Formula  Space group  System  Functional  Remark  Result
cubic AlIr  Pm-3m  unsupported 0.21-nm-thick nanosheet with (110) faces, made, 1 atomic layer  RPBE on rescaled r²SCAN geometries  -  max. site magnetic moment 0.61 Bohr magnetons; lowest signed atom-resolved magnetic moment (positive along the largest moment) -0.01 Bohr magnetons; summed site magnetic moments Σm_i per 2-atom cell 0.60 Bohr magnetons
gas-phase EI fragmentation CFBr$_{2}$I + e⁻ → [CFBr$_{2}$]⁺ + I + 2e⁻  -  -  ωB97M-V//ωB97X-D3(BJ)  -  E$_{th}$ (thermochemical, 0 K) 9.75 eV
amorphous InGaZnO4 of low density (5.24 g/cm³)  -  Zn atom (neighbours O at 1.88, 1.92, 2.07 and 2.18 Å; H at 1.74 Å; nearest metal Zn at 2.72 Å; 1.74 Å from the defect) at an O vacancy holding two H (charge +1; as two H on metals; the missing O was bonded to 2 In and 2 Zn; nearest metals In at 2.0 Å, In at 2.2 Å, Zn at 2.2 Å, Zn at 2.3 Å and Ga at 3.4 Å)  r2SCAN meta-GGA  a learned potential made the glass; the isotropic part lacks core polarization; this form is never the stable one in HSE06  a$_{iso}$(⁶⁷Zn) -54.1 MHz; principal ⁶⁷Zn HFCC (smallest in magnitude) -40.3 MHz; principal value of A(⁶⁷Zn) with the second-largest magnitude -48.7 MHz; ⁶⁷Zn hyperfine principal value (largest in magnitude) -73.4 MHz
gas-phase DEA channel NbO(NH$_{2}$) + e⁻ → NbO + NH$_{2}$⁻  -  -  PBE0-D3(BJ)//ωB97X-D3(BJ)  not checked against measurements  E$_{th}$ (thermochemical, 0 K) 2.97 eV
a 3-atom Mo cluster on Ru(0001)  -  lowest flat-lying form  r²SCAN+rVV10  -  d$_{min}$(Mo-Mo) in the cluster 2.49 angstrom; shortest adsorbate–Ru(surface) distance 2.46 angstrom; total Bader charge of the cluster 1.08 e; net spin magnetization of the cluster by Hirshfeld partitioning 0.0 Bohr magnetons; metal–support adhesion energy of the whole cluster, with the free cluster held in its adsorbed shape (positive if bound) 11.95 eV
InMe3 adsorbed on bare monoclinic HfO2(-111)  -  coverage 0.76 per nm², intact  r²SCAN+rVV10  -  adsorbate charge state from Bader charge analysis (net charge, electron gain negative) 0.01 e; adsorption-induced vacuum level shift -0.12 eV
densified a-SiO$_{2}$  -  reaction Si-O + HF → Si-F + H-O of one molecule with one Si-O bond, at one 1.63 Å bond picked as typical, with the attacked Si bonded to 4 O, and the leaving O to 2 Si at an angle of 148° to the bond  PBE0-D3(BJ) on r²SCAN+rVV10 geometries  the same calculation in r2SCAN+rVV10 missed its lab check on reaction energies; the glass is a bond-switching model  reaction energy relative to the gas-phase molecule and the pristine glass (negative = exothermic) 0.51 eV
MoBr$_{4}$/Si$_{2}$H$_{6}$ thermal ALD of MoSi$_{2}$ (MoBr$_{4}$ dosed first) on Si-terminated t-MoSi$_{2}$(112) (t = tetragonal)  -  doses: 10 Pa for 2 s then 100 Pa for 10 s, with 5 s purges  a mean-field microkinetic model on r²SCAN+rVV10//rev-vdW-DF2 (worse than guessing on published processes)  this model missed its lab check; growth from the precursor alone may be false; some by-products' volatility is assumed; saturation is unsure, as dense layers rebuild the surface; self-limited growth; the amount may depend on the film's assumed reach; the outcome rests on a by-product's vapour pressure, which is very unsure  net Mo GPC at 400 °C 8.0 atoms/nm²; net Si GPC at 400 °C 16 atoms/nm²
bare Mo(110)  -  reaction SiPh(OMe)3 → C9H13O3Si* + H* (by C-H scission; SiPh(OMe)3 = trimethoxy(phenyl)silane), 1.12 nm² cell  RPBE//r²SCAN+rVV10  r2SCAN+rVV10 missed its lab check on barriers; crowded by its periodic images  transition-state energy relative to the adsorbed state 0.95 eV; E$_{TS}$ relative to the separated reactants -0.21 eV
reaction of adsorbed Ti(CH$_{3}$)Cl$_{3}$ with adsorbed AlH$_{2}$ to give adsorbed Ti(CH$_{3}$)Cl$_{2}$ and adsorbed AlH$_{2}$Cl on Al-terminated γ-TiAl(110)  -  -  RPBE//rev-vdW-DF2  -  reaction barrier referenced to the separately adsorbed reactants 0.40 eV
3C-SiC  F-43m  interstitial Cu, with the pure elements as reservoirs  rev-vdW-DF2 with HSE06 band edges  a lower state may be missing; not checked against measurements  defect formation energy at mid-gap 4.32 eV; most stable charge state with the Fermi level at midgap 1 e
Lu–OH bond cleavage in gas-phase Lu(OH)  -  -  B2GP-PLYP-D3(BJ)//ωB97X-D3(BJ)  not checked against measurements; an atom's spin-orbit lowering may be too small  bond dissociation energy at 0 K 6.11 eV